LAK on r2SCAN geometries gives an O atom (neighbours Ga at 1.86 Å (which has 4 O), In at 2.04 Å (5 O), In at 2.12 Å (4 O); 2.6 Å from the defect) at an O vacancy holding one H (charge 0; as H on metal; the missing O was bonded to 2 In and 1 Ga; nearest metals Ga at 1.7 Å, In at 2.7 Å, Zn at 3.3 Å, Ga at 3.3 Å and In at 3.4 Å) in underdense amorphous InGaZnO4 of density 4.75 g/cm³ (remark: a learned potential made the glass) a net s spin on the atom (in its PAW sphere) of 0.006 electrons and a net p spin on the atom (in its PAW sphere) of 0.053 electrons.